Calculated properties

A surface Ga atom (bonded to 3 O, and to N of the adsorbate; 1.6 Å below the adsorbate-free surface's top heavy atom) beside the adsorbed product of the step OH* + N2H4 → NHNH2* + H2O on hydroxylated (010) surface of β-Ga₂O₃ with OH densities of 5.8 nm⁻² (terminal) and 5.8 nm⁻² (bridging) (surface coverage 0.73 nm⁻²) was studied in r²SCAN ΔSCF on r²SCAN+rVV10 geometries (remark: its lab check passed, but had no case like this; its calibration, in a metal, may not carry over; the product may have lower forms), where its Ga 2p3/2 binding energy (referenced to the vacuum level of the adsorbate-free surface, calibrated to one measured line) equals 1122.38 eV. A surface Ga atom (bonded to 4 N, and to Al of the adsorbate; 1.1 Å below the adsorbate-free surface's top heavy atom) beside reacted AlEt3 (split into C2H5Al (on Ga and N) and 2 × C2H5 (on Ga)) on bare GaN(10-10) (coverage 1.01 per nm²) was studied in PBEsol ΔSCF on r²SCAN+rVV10 geometries (remark: its lab check passed, but had no case like this; its calibration, in a metal, may not carry over; other products may be lower), where its Ga 2p3/2 binding energy (referenced to the vacuum level of the adsorbate-free surface, calibrated to one measured line) equals 1121.68 eV.